ordered Sr0.25Ca0.75O [P-43m] by r²SCAN+D4 => max. Γ phonon freq. (computed cell) 453.1 1/cm, enthalpy of mixing ΔH_mix from the F-43m end members CaO and SrO 11.14 meV/atom
Hf2WPd [Cmmm] by SevenNet-l3i5 (machine-learned potential) => max. Γ phonon freq. (computed cell) 133.8 1/cm
monoclinic β-molybdenum trioxide by GGA-PBEsol => max. Γ phonon freq. (computed cell) 1012 1/cm
Ga3AsN2 [Cmc21] by r²SCAN => max. Γ phonon freq. (computed cell) 606.1 1/cm, enthalpy of mixing ΔH_mix from the P63mc end members GaN and GaAs 181.3 meV/atom
ordered HgTe0.5Se0.5 [P-4m2] by GGA-PBEsol => max. Γ phonon freq. (computed cell) 158.9 1/cm, enthalpy of mixing ΔH_mix from the F-43m end members HgTe and HgSe 11.17 meV/atom
Al4N2PAs [I-42m] by SevenNet-l3i5 (machine-learned potential) => max. Γ phonon freq. (computed cell) 496.0 1/cm
ordered In0.25Al0.25Ga0.5As [I-4] by GGA-PBEsol => max. Γ phonon freq. (computed cell) 338.6 1/cm, enthalpy of mixing ΔH_mix from the I-42m end members InGa3As4 and InAl3As4 1.689 meV/atom
MoTiSiGe3 [C2] by PET-OMAD-S (machine-learned potential) => max. Γ phonon freq. (computed cell) 345.3 1/cm
NaBeAs [P63/mmc] by r²SCAN => max. Γ phonon freq. (computed cell) 611.9 1/cm
BaCd2CuO4 [Amm2] by MACE-MPA-0 (machine-learned potential) => max. Γ phonon freq. (computed cell) 570.7 1/cm
BaNb2O6 [C2/m] by r²SCAN => max. Γ phonon freq. (computed cell) 850.0 1/cm
MgCd2SeTe2 [P3m1] by r²SCAN => max. Γ phonon freq. (computed cell) 254.0 1/cm
SrO2 (strontium peroxide) [Pna21] by HSE => max. Γ phonon freq. (computed cell) 942.4 1/cm
Zn2SeS [Cm] by GGA-PBEsol => max. Γ phonon freq. (computed cell) 317.7 1/cm, enthalpy of mixing ΔH_mix from the P63mc end members ZnS and ZnSe 5.089 meV/atom
Ag2FeInO4 [C2/m] by GGA-PBEsol => max. Γ phonon freq. (computed cell) 636.6 1/cm, maximum local spin moment 3.688 μB
Zr2TeSe6 [C2/m] by GGA-PBEsol => max. Γ phonon freq. (computed cell) 244.0 1/cm
LaGaOSeS [P21/m] by r²SCAN+D3(BJ)-ATM => max. Γ phonon freq. (computed cell) 686.9 1/cm, enthalpy of mixing ΔH_mix from the Pbcm end members LaGaOS2 and LaGaOSe2 7.402 meV/atom
Rb2KPdCl4F2 [C2/m] by PET-MAD-S 1.6 (machine-learned potential) => max. Γ phonon freq. (computed cell) 493.4 1/cm
ordered RbAuSe1.5S0.5 [Amm2] by r²SCAN => max. Γ phonon freq. (computed cell) 310.3 1/cm, enthalpy of mixing ΔH_mix from the P4/mbm end members RbAuS2 and RbAuSe2 3.682 meV/atom
MnF3 [R-3c], on the lattice of CoF3 by MACE-MPA-0 (machine-learned potential) => max. Γ phonon freq. (computed cell) 379.6 1/cm
boron subarsenide (B6As) by r²SCAN => max. Γ phonon freq. (computed cell) 1024 1/cm
Ga2PN [Pmc21] by r²SCAN => max. Γ phonon freq. (computed cell) 591.6 1/cm, enthalpy of mixing ΔH_mix from the P63mc end members GaN and GaP 184.1 meV/atom
PbGe2STe2 [Cm] by MACE-MPA-0 (machine-learned potential) => max. Γ phonon freq. (computed cell) 213.2 1/cm
RbNaTiO3 [Cmcm] by MACE-MPA-0 (machine-learned potential) => max. Γ phonon freq. (computed cell) 765.0 1/cm
BiScO3 (bismuth scandate) [R3c] by DFT-LDA => max. Γ phonon freq. (computed cell) 673.2 1/cm
V4AlZn5 [P1] by PET-OMat-S (machine-learned potential) (remark: doubtful: the cells may differ in a second way, such as a distortion that only some of them made, so their differences needn't come from the stated change) => max. Γ phonon freq. (computed cell) 308.0 1/cm
SrCu5 [F-43m] by MACE-MPA-0 (machine-learned potential) => max. Γ phonon freq. (computed cell) 226.1 1/cm
HgTeS2 [C2/m] by MACE-MPA-0+D3(BJ) (machine-learned potential) (remark: doubtful: it relaxed to a cell whose proportions differ from the given one's by over 8%) => max. Γ phonon freq. (computed cell) 325.1 1/cm
Cs2P2S5O [Imm2] by r²SCAN => max. Γ phonon freq. (computed cell) 765.1 1/cm, enthalpy of mixing ΔH_mix from the Immm end members CsPS3 and CsPO3 -3.789 meV/atom
Mg6TeS5 [Cm] by HSE06+D3(BJ) => max. Γ phonon freq. (computed cell) 416.2 1/cm
CaRu2S6 [P-31m] by GGA-PBEsol => max. Γ phonon freq. (computed cell) 400.0 1/cm
LaLuFe2O6 [R32] by PET-OMat-S (machine-learned potential) => max. Γ phonon freq. (computed cell) 665.3 1/cm